orthorhombic CuGeO3 (space group Pmma) by DFT-r2SCAN => average electron effective mass 3.80 m0
Mn2ThO6 (space group C2/m) by r2SCAN+U => average electron effective mass 1.00 m0
lithium ruthenium technetium oxide (Li4RuTcO6) (space group C2) by DFT-r2SCAN => average electron effective mass 17.00 m0
manganese scandium indium telluride (MnScInTe3) (space group P21/m) by r2SCAN+rVV10 => average electron effective mass 1.20 m0
Sr2Fe2OSe2F2 (space group I4/mmm) by DFT-r2SCAN => average electron effective mass 21.00 m0
GdCmZr2O7 (space group Imma) by DFT-r2SCAN => average electron effective mass 0.72 m0
HfMo2O8 (space group P-3m1) by r2SCAN+rVV10 => average electron effective mass 1.10 m0
CsRbI2 (space group P4/mmm) by r2SCAN+rVV10 => average electron effective mass 0.30 m0
KSrAsO4·8H2O (space group I41md) by DFT-r2SCAN => average electron effective mass 0.55 m0
cobalt protactinium molybdenum oxide (CoPa2MoO8) (space group I-4) by r2SCAN+U => average electron effective mass 8.40 m0
LaAsO3 (space group R-3m) by r2SCAN+rVV10 => average electron effective mass 0.94 m0
LiTcO2F4 (space group P-421m) by r2SCAN+rVV10 => average electron effective mass 15.00 m0
C16H14CaN2O4 (space group C2/c) by r2SCAN+rVV10 => average electron effective mass 8.90 m0
Be2SeS (space group P-4m2) by DFT-r2SCAN => average electron effective mass 0.35 m0
barium bismuth palladium oxide (Ba2BiPdO6) (space group C2/m) by DFT-r2SCAN => average electron effective mass 8.20 m0
NaBaIF2 (space group P4mm) by r2SCAN+rVV10 => average electron effective mass 0.44 m0
silver scandium hafnium sulfide (Ag2Sc2HfS6) (space group P-31m) by DFT-r2SCAN => average electron effective mass 0.65 m0
SrSeO3 (space group Pnma) by DFT-r2SCAN => average electron effective mass 2.80 m0
C19H15FO2 (space group P-1) by r2SCAN+rVV10 => average electron effective mass 41.00 m0
potassium tin bromide (K2SnBr6) (space group P4/mnc) by r2SCAN+rVV10 => average electron effective mass 0.50 m0
CuAsS2 (space group Pnma) by r2SCAN+rVV10 => average electron effective mass 0.45 m0
radium calcium osmium oxide (RaCaOsO6) (space group P312) by DFT-r2SCAN => average electron effective mass 1.60 m0
K8Br5Cl3 (space group R-3m) by r2SCAN+rVV10 => average electron effective mass 0.41 m0
ZrSn(BO3)2 (space group R-3) by DFT-r2SCAN => average electron effective mass 1.50 m0
Y2Cu2O2TeS (space group P4mm) by DFT-r2SCAN => average electron effective mass 0.48 m0
rubidium thallium niobium sulfide (Rb2TlNbS4) (space group I-4) by r2SCAN+rVV10 => average electron effective mass 1.40 m0
potassium gallium zirconium bromide (KGaZrBr6) (space group P-31c) by r2SCAN+rVV10 => average electron effective mass 11.00 m0
lithium actinium manganese oxide (LiAc3Mn2O9) (space group P-3m1) by r2SCAN+U => average electron effective mass 1.50 m0
C10H12Co2N2O10 (space group P21/c) by r2SCAN+rVV10 => average electron effective mass 21.00 m0
FeV2(PO4)3 (space group P-1) by r2SCAN+U => average electron effective mass 15.00 m0
rubidium lanthanum tin sulfide (RbLaSnS4) (space group P21/m) by r2SCAN+rVV10 => average electron effective mass 0.90 m0
barium calcium manganese sulfide (BaCaMnS3) (space group Cmcm) by r2SCAN+rVV10 => average electron effective mass 0.63 m0